First-principles data

SrSc4 in I4/mmm; r2SCAN meta-GGA; bulk modulus B0: 37 GPa
Sr2TaPt7P3 in I-4m2, tetragonal; r2SCAN meta-GGA; bulk modulus B0: 155 GPa
β-manganese dioxide; r2SCAN+U; bulk modulus B0: 250 GPa; vs measured: bulk modulus = 260 GPa (pyrolusite, isothermal)
BaMg2Zr2O7 in I4/mmm, tetragonal; r2SCAN meta-GGA; bulk modulus B0: 157 GPa
Ni7B3 in P63mc, hexagonal; r2SCAN meta-GGA; bulk modulus B0: 244 GPa
LiCd4Ge5O14(OH) in P-1; r2SCAN meta-GGA; bulk modulus B0: 89 GPa
Nb4AgSnC2 in P-6m2; r2SCAN meta-GGA; bulk modulus B0: 167 GPa
Sc6Ni5 in Immm, orthorhombic; r2SCAN meta-GGA; bulk modulus B0: 99 GPa
Zr3CoNiCuAl3 in P-6, hexagonal; r2SCAN meta-GGA; bulk modulus B0: 139 GPa
Co5Pt in Cmmm, orthorhombic; r2SCAN meta-GGA; bulk modulus B0: 209 GPa
Ti5PdZn4 in Pmmm, orthorhombic; r2SCAN meta-GGA; bulk modulus B0: 123 GPa
Na2CuP in Cmcm, orthorhombic; r2SCAN meta-GGA; bulk modulus B0: 38 GPa